- ZnBe3Se4 (Pmm2): r2SCAN+rVV10 V/N 18.3 A^3/atom
- Li4HgGe2O7 (Cc): r2SCAN meta-GGA V/N 11.4 A^3/atom
- Ti10Nb2Mo4N15 (I4/mmm): r2SCAN meta-GGA V/N 10.0 A^3/atom
- Y2ZrO5 (Pnma): r2SCAN meta-GGA V/N 13.8 A^3/atom
- Y3SbTe6 (C2/m): r2SCAN+rVV10 V/N 34.6 A^3/atom
- Y2CBr2 (P-3m1): r2SCAN+D4 V/N 24.0 A^3/atom
- BaSrCoUO6 (P-1): r2SCAN+U V/N 14.3 A^3/atom
- NaSr4GeSe4 (P-4), no spin: r2SCAN meta-GGA V/N 30.1 A^3/atom
- Mg4Au2O3 (P-3m1): r2SCAN meta-GGA V/N 12.1 A^3/atom
- CsGaBr3 (Fm-3m): HSE06+D3 V/N 32.4 A^3/atom
- Ir6ZnAl5 (Immm): r2SCAN meta-GGA V/N 13.4 A^3/atom
- Ba2Ti3TaAs4O2 (Pmmm): r2SCAN meta-GGA V/N 20.4 A^3/atom